According to TM, intermetallic TaNb₃Ir₅ (space group Imm2, #44) (remark: doubtful: it includes the strain energy of another functional's geometry) has an alloy formation enthalpy from the I4/mmm parent compounds Ta₄Ir₅ and Nb₄Ir₅ of 0.741 meV per atom.